Computed values

Within DFT (r2SCAN), LaNiO3 (P-62c) is found to have an enthalpy of formation of -2.44 eV per atom.